Calculated properties

At the LDA level, Hf3S2Se8Zr2 (space group Cm) (remark: doubtful: it includes the strain energy of another functional's geometry) shows a formation energy of -1.46 eV atom⁻¹.

According to MACE-MPA-0 (machine-learned potential), Cd6Se5Te (space group P1) has a formation energy of -0.49 eV atom⁻¹.

At the r²SCAN+D3(BJ) level, In2S2Se (space group R-3m) shows a formation energy of -0.76 eV atom⁻¹.

According to LDA, HfNi2Cu (space group I4/mmm) (remark: doubtful: it includes the strain energy of another functional's geometry) has a formation energy of -0.39 eV atom⁻¹.

At the PBEsol level, S2Te5Zn7 (space group R3m) shows a formation energy of -0.46 eV atom⁻¹.

At the MACE-MPA-0 (machine-learned potential) level, Hf3TiZr4O4 (space group P3m1) shows a formation energy of -1.79 eV atom⁻¹.

At the PBEsol level, In5AlAsP3Sb2 (space group Pm) shows a formation energy of -0.15 eV atom⁻¹.

At the SOGGA level, Au3InSb2 (space group I4/mmm) (remark: doubtful: it includes the strain energy of another functional's geometry) shows a formation energy of -0.06 eV atom⁻¹.

According to HSE06, RuV8 (space group I4/mmm) (remark: doubtful: it includes the strain energy of another functional's geometry) has a formation energy of -0.21 eV atom⁻¹.

According to mBEEF, Mo3Os2Te8W (space group P1) (remark: doubtful: it includes the strain energy of another functional's geometry) has a formation energy of -0.24 eV atom⁻¹.

At the r²SCAN level, In3RhSc3Sn2 (space group P-62m) shows a formation energy of -0.61 eV atom⁻¹.

According to PBEsol, Br3KTl2 (space group Immm) has a formation energy of -1.21 eV atom⁻¹.

At the HSE06 level, a sheet of CoSe2 (space group P-3m1) (1 layer) (remark: doubtful: it includes the strain energy of another functional's geometry) shows a formation energy of -0.23 eV atom⁻¹.

According to SCAN+rVV10, AlSc3Te6 (space group R-3) has a formation energy of -1.10 eV atom⁻¹.

According to LDA, Bi3SbSc4 (space group P2/c) (remark: doubtful: it includes the strain energy of another functional's geometry) has a formation energy of -0.87 eV atom⁻¹.

At the r²SCAN+D3(BJ)-ATM level, Al2Ga3InP6 (space group C2) shows a formation energy of -0.55 eV atom⁻¹.

According to PBEsol, Au8Sn (space group I4/mmm) has a formation energy of -0.02 eV atom⁻¹.

At the r²SCAN level, B4Co5Ni3 (space group Amm2) (remark: doubtful: it includes the strain energy of another functional's geometry) shows a formation energy of -0.21 eV atom⁻¹.

At the HSE06 level, In3Ir2Mg3Pd (space group P-62m) (remark: doubtful: it includes the strain energy of another functional's geometry) shows a formation energy of -0.43 eV atom⁻¹.

According to MACE-MPA-0 (machine-learned potential), PtNiS4 (space group P2/m) (remark: doubtful: it includes the strain energy of another functional's geometry) has a formation energy of -0.25 eV atom⁻¹.

At the SevenNet-l3i5+D3(BJ) (machine-learned potential) level, titanium orthosilicate (space group P63mc) shows a formation energy of -2.84 eV atom⁻¹.

According to TM, Co4Fe5Ni (space group P4/m) (remark: doubtful: it includes the strain energy of another functional's geometry) has a formation energy of -0.07 eV atom⁻¹.

According to PBEsol, IrMo3Zr2 (space group P63/mmc) has a formation energy of -0.35 eV atom⁻¹.

At the r²SCAN+SOC level, ThPtIn (space group P-62m) (remark: doubtful: it includes the strain energy of another functional's geometry) shows a formation energy of -1.09 eV atom⁻¹.

At the PBEsol level, AgCu4Zn5 (space group P4/mmm) shows a formation energy of -0.09 eV atom⁻¹.

At the r²SCAN level, IrMoNbZr (space group F-43m) shows a formation energy of -0.49 eV atom⁻¹.

At the MACE-MPA-0 (machine-learned potential) level, C7Ta6V (space group R-3m) shows a formation energy of -0.60 eV atom⁻¹.

At the MACE-MPA-0 (machine-learned potential) level, Al2GaIn3Sb6 (space group P31m) shows a formation energy of -0.13 eV atom⁻¹.

According to MACE-MPA-0 (machine-learned potential), AgZnZr4 (space group P4/mmm) has a formation energy of -0.15 eV atom⁻¹.

At the GAM level, Ba5SSe4 (space group Immm) (remark: doubtful: it includes the strain energy of another functional's geometry) shows a formation energy of -1.78 eV atom⁻¹.

According to r²SCAN+D3(BJ)-ATM, CdHg4SSe3Te (space group C2221) (remark: doubtful: it includes the strain energy of another functional's geometry) has a formation energy of -0.32 eV atom⁻¹.

According to PET-OMat-S (machine-learned potential), Sc6GeTe3S2 (space group C2) has a formation energy of -1.32 eV atom⁻¹.